r2SCAN gives trigonal Li2Ac3OsO9 [P-3m1] a ρλ figure of merit along the worst transport axis of 156 ×10⁻¹⁶ Ω m² and a transport spin polarisation of 100 %.
r2SCAN predicts that Hf2BiP [R3m] has a plasma frequency ωp of 1.59 eV, an rms band velocity at the Fermi level of 4.83 ×10⁵ m/s, an interconnect figure of merit ρλ of 99.6 ×10⁻¹⁶ Ω m², a smallest intraband plasma frequency of 1.28 eV, a largest intraband plasma frequency of 1.73 eV and a ρλ product along the best axis of 87.5 ×10⁻¹⁶ Ω m².
r2SCAN predicts that orthorhombic LaLuNi2Si4 [Amm2] has a formation energy from the elements of -0.81 eV atom⁻¹.
r2SCAN predicts that tetragonal ScCo2Al [P4/mmm] has a closest Co–Al contact distance of 2.58 Å and a closest Sc–Co contact distance of 2.58 Å.
r2SCAN gives Y5Ta2O12 [C2/m] an Y 4d electron count per atom (filled states) of 1.1, a band center ε_4d − EF of occupied Y states of -5.49 eV, a Ta 5d electron count per atom (filled states) of 2.5, a band center ε_5d − EF of occupied Ta states of -6.57 eV, an O 2p electron count per atom (filled states) of 4.9 and a band center ε_2p − EF of occupied O states of -5.27 eV.
r2SCAN+rVV10 predicts that PbZnBr4 [I41/amd] has an energy above the ground-state hull of 58 meV atom⁻¹, an atomization energy per atom of 2.76 eV atom⁻¹, a ρ_calc of 4.97 g/cm3 and a formation energy with SOC of -0.923 eV atom⁻¹.
r2SCAN predicts that tetragonal Sc2MgGaN [P4/mmm] has an elastic tensor component C11 of 245 GPa, an elastic tensor component C12 of 49.3 GPa, an elastic tensor component C13 of 52.3 GPa, an elastic tensor component C33 of 190 GPa, an elastic tensor component C44 of 96.3 GPa and an elastic tensor component C66 of 94.7 GPa.
r2SCAN predicts that U2Mo3Si4 [P21/c] has a G of 93.6 GPa, a modulus of elasticity of 236 GPa, a ν of 0.26, a ρ_calc of 9.58 g/cm3, an incompressibility K of 163 GPa and a universal elastic anisotropy (AU) of 0.24.